Calculated properties

[r2SCAN+rVV10] K2Sn3Cl8 (space group C2/m): formation energy = -1.50 eV per atom
[DFT (r2SCAN)] Ru3Fe3V2 (space group R3m, No. 160): formation energy = -0.18 eV per atom
[DFT (r2SCAN)] MnCrB (space group C2/c, No. 15): formation energy = -0.25 eV per atom
[r2SCAN+rVV10] UBr2F2 (space group C2/m, No. 12): formation energy = -2.76 eV per atom
[r2SCAN+U] PuFr5O6 (space group C2/m, No. 12): formation energy = -1.95 eV per atom
[DFT (r2SCAN)] Al2Zn3 (space group P21/m, No. 11): formation energy = 0.03 eV per atom
[DFT (r2SCAN)] Ir4Mg3Si (space group I4/mmm, No. 139): formation energy = -0.54 eV per atom
[r2SCAN+U] Mn2CaO4 (space group I41/a, No. 88): formation energy = -2.40 eV per atom